Calculated properties

compound & space group & experiment & functional & calculated lowest direct bandgap [eV] \\
\hline
Co$_{2}$CuO$_{4}$ & I4$_{1}$/amd & Co2CuO4 (spinel, Fd-3m): optical gap 1.38 eV (powder, direct transition, 32 nm crystallites, diffuse reflectance) & r2SCAN meta-GGA & 0.35 \\